formula	space group	functional	maximum squared thickness-shear coupling factor [%]	largest effective e31 of a substrate-clamped film [C/m2]	maximum thin-film energy harvesting figure of merit [GPa]
ordered Mg0.6Hg0.4Se	I-4m2	r²SCAN+rVV10 and r²SCAN	4.2	0.34	1.1